Calculated properties

formula  space group  system  method  result  measured
MnSc2Se4  Fd-3m  double counting: following, kelvin: 600  PBEsol+DMFT at 600 K, paramagnetic  Eg (DMFT, paramagnetic) 1.3 eV; maximum single-axis long-lived local moment of the paramagnetic phase from DMFT 4.8 Bohr magnetons; largest single-axis instantaneous local moment from dynamical mean-field theory 4.79 Bohr magnetons  -
TiLiP₂Se₆  C2, No. 5  double counting: following, kelvin: 600  PBEsol+DMFT at 600 K, paramagnetic  Eg (DMFT, paramagnetic) 0.0 eV; maximum single-axis long-lived local moment of the paramagnetic phase from DMFT 1.0 Bohr magnetons; largest single-axis instantaneous local moment from dynamical mean-field theory 1.54 Bohr magnetons  -
MnNa₂Cl₄  Pbam, No. 55  double counting: following, kelvin: 600  PBEsol+DMFT at 600 K, paramagnetic  Eg (DMFT, paramagnetic) 5.0 eV; maximum single-axis long-lived local moment of the paramagnetic phase from DMFT 4.9 Bohr magnetons; largest single-axis instantaneous local moment from dynamical mean-field theory 4.89 Bohr magnetons  -
MnHfO3  R-3  double counting: following, kelvin: 600  PBEsol+DMFT at 600 K, paramagnetic  Eg (DMFT, paramagnetic) 4.7 eV; maximum single-axis long-lived local moment of the paramagnetic phase from DMFT 4.9 Bohr magnetons; largest single-axis instantaneous local moment from dynamical mean-field theory 4.87 Bohr magnetons  -
rocksalt MnSe  -  double counting: following, kelvin: 600  PBEsol+DMFT at 600 K, paramagnetic  Eg (DMFT, paramagnetic) 2.0 eV; maximum single-axis long-lived local moment of the paramagnetic phase from DMFT 4.8 Bohr magnetons; largest single-axis instantaneous local moment from dynamical mean-field theory 4.81 Bohr magnetons  MnSe (NaCl type, Fm-3m): band gap = 2.5 eV
MnP₂O₆  C2/c, No. 15  double counting: following, kelvin: 600  PBEsol+DMFT at 600 K, paramagnetic  Eg (DMFT, paramagnetic) 5.4 eV; maximum single-axis long-lived local moment of the paramagnetic phase from DMFT 4.9 Bohr magnetons; largest single-axis instantaneous local moment from dynamical mean-field theory 4.88 Bohr magnetons  -
VBa₃K₃As₄  P6₃mc, No. 186  double counting: following, kelvin: 600  PBEsol+DMFT at 600 K, paramagnetic  Eg (DMFT, paramagnetic) 0.0 eV; maximum single-axis long-lived local moment of the paramagnetic phase from DMFT 2.3 Bohr magnetons; largest single-axis instantaneous local moment from dynamical mean-field theory 2.66 Bohr magnetons  -
TlLaMnO4  P4/nmm  double counting: following, kelvin: 600  PBEsol+DMFT at 600 K, paramagnetic  Eg (DMFT, paramagnetic) 1.3 eV; maximum single-axis long-lived local moment of the paramagnetic phase from DMFT 2.9 Bohr magnetons; largest single-axis instantaneous local moment from dynamical mean-field theory 3.08 Bohr magnetons  -
Fe3O4  I41/amd  double counting: following, kelvin: 600  PBEsol+DMFT at 600 K, paramagnetic  Eg (DMFT, paramagnetic) 3.8 eV; maximum single-axis long-lived local moment of the paramagnetic phase from DMFT 4.8 Bohr magnetons; largest single-axis instantaneous local moment from dynamical mean-field theory 4.77 Bohr magnetons  -
infinite-layer FeSrO₂  -  double counting: following, kelvin: 600  PBEsol+DMFT at 600 K, paramagnetic  Eg (DMFT, paramagnetic) 1.2 eV; maximum single-axis long-lived local moment of the paramagnetic phase from DMFT 3.8 Bohr magnetons; largest single-axis instantaneous local moment from dynamical mean-field theory 3.85 Bohr magnetons  -
Y2ZnFeO6  P21/c  double counting: following, kelvin: 600  PBEsol+DMFT at 600 K, paramagnetic  Eg (DMFT, paramagnetic) 0.7 eV; maximum single-axis long-lived local moment of the paramagnetic phase from DMFT 3.9 Bohr magnetons; largest single-axis instantaneous local moment from dynamical mean-field theory 3.98 Bohr magnetons  -
NiSr₂O₃Cl  P4/nmm, No. 129  double counting: following, kelvin: 600  PBEsol+DMFT at 600 K, paramagnetic  Eg (DMFT, paramagnetic) 0.0 eV; DMFT mass enhancement 1/Z 2.8; DMFT Sommerfeld coefficient per mole of formula units 34.7 mJ/(mol K²); maximum single-axis long-lived local moment of the paramagnetic phase from DMFT 0.9 Bohr magnetons; largest single-axis instantaneous local moment from dynamical mean-field theory 1.44 Bohr magnetons  -